Computed values

crystal	case	method	remark	result
amorphous In-Zn-O with In:Zn = 1:3	Zn atom (with a share of the trapped electrons; neighbours O at 1.92, 1.99 and 2.13 Å; nearest metal Zn at 2.39 Å; 1.83 Å from the defect) at an O vacancy holding one H (charge -1; as H on metal; the missing O was bonded to 1 In and 3 Zn; nearest metals Zn at 1.5 Å, Zn at 1.7 Å, Zn at 1.8 Å, Zn at 2.6 Å and Zn at 2.9 Å)	HSE06 on r2SCAN geometries	such values missed their lab check; a learned potential made the glass; metals trap two of the electrons, and in HSE06 such forms are almost never as stable as charge +1	⁶⁷Zn NMR quadrupolar coupling parameter C_Q 25.1 MHz; electric-field-gradient (EFG) asymmetry η 0.67
amorphous In-Ga-Zn oxide (In:Ga:Zn = 1:3:6)	Zn atom (bonded to 4 O at 1.92 to 2.12 Å), defect-free, quenched sample 3	r2SCAN with semicore states	such values missed their lab check; a learned potential made the glass	⁶⁷Zn NMR quadrupolar coupling parameter C_Q 28.1 MHz
amorphous indium gallium zinc oxide with an atomic ratio of In:Ga:Zn = 1:1:2	Zn atom (bonded to 4 O and 1 H; to 4 O without the defect; 2.00 Å from the defect) at an O vacancy holding two H (charge 0; as two H on metals; the missing O was bonded to 3 In and 1 Zn; nearest metals In at 2.1 Å, Zn at 2.3 Å, In at 2.5 Å, In at 2.6 Å and Zn at 3.4 Å)	r²SCAN	such values missed their lab check; a learned potential made the glass; includes a lasting rearrangement of the glass	⁶⁷Zn NMR quadrupolar coupling parameter C_Q 24.9 MHz; electric-field-gradient (EFG) asymmetry η 0.20
amorphous In-Zn-O with In:Zn = 1:2	Zn atom (neighbours O at 1.93, 1.95, 1.96 and 2.05 Å; nearest metal Zn at 3.02 Å; 2.3 Å from the defect) at interstitial H (charge +1; as a hydroxyl; nearest metals Zn at 2.3 Å, In at 2.6 Å, In at 2.8 Å, In at 2.9 Å and Zn at 3.2 Å)	r²SCAN	such values missed their lab check; a learned potential made the glass	⁶⁷Zn NMR quadrupolar coupling parameter C_Q 16.4 MHz; electric-field-gradient (EFG) asymmetry η 0.48
glassy InGaZnO4	Zn atom (bonded to 4 O; 3.35 Å from the defect) at interstitial H (charge -1; as H on metal; nearest metals Zn at 1.7 Å, In at 2.1 Å, Zn at 2.9 Å, Ga at 3.0 Å and In at 3.2 Å)	HSE06 on r2SCAN geometries	such values missed their lab check; a learned potential made the glass; usually not the lowest form at this charge; includes a lasting rearrangement of the glass	⁶⁷Zn NMR quadrupolar coupling parameter C_Q 21.2 MHz
amorphous Ga-Zn-O with Ga:Zn = 1:5	Zn atom (bonded to 4 O; 2.37 Å from the defect) at an O vacancy (charge 0; the missing O was bonded to 4 Zn; nearest metals Zn at 1.5 Å, Zn at 1.6 Å, Zn at 2.3 Å, Zn at 2.4 Å and Zn at 3.6 Å)	r²SCAN	such values missed their lab check; a learned potential made the glass	⁶⁷Zn NMR quadrupolar coupling parameter C_Q 18.9 MHz; electric-field-gradient (EFG) asymmetry η 0.83
amorphous In-Ga-Zn oxide (In:Ga:Zn = 1:3:2)	Zn atom (bonded to 5 O; 2.86 Å from the defect) at interstitial H (charge +1; as a hydroxyl; nearest metals Ga at 2.4 Å, Zn at 2.6 Å, In at 2.6 Å, Ga at 2.7 Å and Zn at 2.9 Å)	HSE06 on r2SCAN geometries	such values missed their lab check; a learned potential made the glass	⁶⁷Zn NMR quadrupolar coupling parameter C_Q 21.8 MHz
amorphous In-Ga-Zn oxide (In:Ga:Zn = 5:1:6)	Zn atom (bonded to 5 O; 2.63 Å from the defect) at interstitial H (charge +1; as a hydroxyl; nearest metals Zn at 2.6 Å, Zn at 2.6 Å, In at 2.6 Å, Zn at 2.8 Å and Zn at 2.8 Å)	LAK on r2SCAN geometries	such values missed their lab check; a learned potential made the glass; includes a lasting rearrangement of the glass	⁶⁷Zn NMR quadrupolar coupling parameter C_Q 20.0 MHz
amorphous indium gallium zinc oxide with an atomic ratio of In:Ga:Zn = 2:1:1	Zn atom (bonded to 4 O; to 5 O without the defect; 2.11 Å from the defect) at interstitial H (charge -1; as a hydroxyl; nearest metals Zn at 2.1 Å, Zn at 2.3 Å, Ga at 2.3 Å, In at 2.7 Å and In at 3.0 Å)	LAK on r2SCAN geometries	such values missed their lab check; a learned potential made the glass; it may ionize in a larger cell; metals trap two of the electrons, and in HSE06 such forms are almost never as stable as charge +1	⁶⁷Zn NMR quadrupolar coupling parameter C_Q 22.3 MHz
amorphous In-Ga-Zn oxide (In:Ga:Zn = 4:2:3)	Zn atom (bonded to 4 O at 1.94 to 2.12 Å), defect-free, quenched sample 2	r²SCAN	such values missed their lab check; a learned potential made the glass	⁶⁷Zn NMR quadrupolar coupling parameter C_Q 30.0 MHz; electric-field-gradient (EFG) asymmetry η 0.21
amorphous Ga-Zn-O with Ga:Zn = 1:2	Zn atom (bonded to 4 O; 3.32 Å from the defect) at an O vacancy holding one H (charge -1; as H on metal; the missing O was bonded to 4 Zn; nearest metals Zn at 1.6 Å, Zn at 1.8 Å, Zn at 1.9 Å, Zn at 2.1 Å and Zn at 2.9 Å)	HSE06 on r2SCAN geometries	such values missed their lab check; a learned potential made the glass; it may ionize in a larger cell; metals trap two of the electrons, and in HSE06 such forms are almost never as stable as charge +1; the sign means little, as η is near 1	⁶⁷Zn NMR quadrupolar coupling parameter C_Q 31.7 MHz
amorphous In-Zn-O with In:Zn = 1:5	Zn atom (with a share of the trapped electrons; neighbours O at 1.91, 1.98 and 2.00 Å; nearest metal Zn at 2.46 Å; 4.1 Å from the defect) at interstitial H (charge -1; as a hydroxyl; nearest metals Zn at 2.4 Å, Zn at 2.5 Å, Zn at 2.5 Å, Zn at 2.5 Å and Zn at 2.6 Å)	LAK on r2SCAN geometries	such values missed their lab check; a learned potential made the glass; it may ionize in a larger cell; metals trap two of the electrons, and in HSE06 such forms are almost never as stable as charge +1; the sign means little, as η is near 1	⁶⁷Zn NMR quadrupolar coupling parameter C_Q -14.6 MHz; electric-field-gradient (EFG) asymmetry η 0.92
amorphous indium gallium zinc oxide with an atomic ratio of In:Ga:Zn = 3:1:2	Zn atom (bonded to 4 O at 1.92 to 2.00 Å), undefected host, quenched structure no. 2	r²SCAN	such values missed their lab check; a learned potential made the glass	⁶⁷Zn NMR quadrupolar coupling parameter C_Q 10.0 MHz; electric-field-gradient (EFG) asymmetry η 0.80
amorphous indium gallium zinc oxide with an atomic ratio of In:Ga:Zn = 1:1:4	Zn atom (bonded to 3 O; to 4 O without the defect; 1.82 Å from the defect) at an O vacancy (charge 0; the missing O was bonded to 1 Ga and 2 Zn; nearest metals Zn at 1.5 Å, Ga at 1.6 Å, Zn at 1.8 Å, Zn at 3.4 Å and In at 3.6 Å)	HSE06 on r2SCAN geometries	such values missed their lab check; a learned potential made the glass	⁶⁷Zn NMR quadrupolar coupling parameter C_Q -13.8 MHz
amorphous In-Ga-Zn oxide (In:Ga:Zn = 2:1:2)	Zn atom (bonded to 3 O and 1 H; to 4 O without the defect; 1.71 Å from the defect) at an O vacancy holding one H (charge +1; as H on metal; the missing O was bonded to 1 In, 1 Ga and 2 Zn; nearest metals Zn at 2.0 Å, Zn at 2.0 Å, Ga at 2.2 Å, In at 2.9 Å and Zn at 3.1 Å)	LAK on r2SCAN geometries	such values missed their lab check; a learned potential made the glass; includes a lasting rearrangement of the glass	⁶⁷Zn NMR quadrupolar coupling parameter C_Q -10.5 MHz
amorphous In-Zn-O with In:Zn = 1:1	Zn atom (bonded to 4 O; 2.51 Å from the defect) at an O vacancy holding one H (charge +1; as H on metal; the missing O was bonded to 3 In and 1 Zn; nearest metals In at 2.0 Å, In at 2.3 Å, In at 2.5 Å, Zn at 2.6 Å and Zn at 2.6 Å)	LAK on r2SCAN geometries	such values missed their lab check; a learned potential made the glass	⁶⁷Zn NMR quadrupolar coupling parameter C_Q 40.9 MHz
amorphous indium gallium zinc oxide with an atomic ratio of In:Ga:Zn = 1:2:1	Zn atom (bonded to 4 O; 3.37 Å from the defect) at an O vacancy holding one H (charge +1; as H on metal; the missing O was bonded to 1 In, 1 Ga and 1 Zn; nearest metals Ga at 1.8 Å, In at 2.1 Å, Zn at 2.5 Å, Ga at 2.8 Å and Zn at 3.4 Å)	r²SCAN	such values missed their lab check; a learned potential made the glass	⁶⁷Zn NMR quadrupolar coupling parameter C_Q -21.7 MHz; electric-field-gradient (EFG) asymmetry η 0.74
amorphous Ga-Zn-O with Ga:Zn = 1:1	Zn atom (bonded to 4 O at 1.92 to 2.05 Å) (the lower in coupling of 2 such), undefected host, quenched structure no. 1	r2SCAN with semicore states	such values missed their lab check; a learned potential made the glass	⁶⁷Zn NMR quadrupolar coupling parameter C_Q -20.5 MHz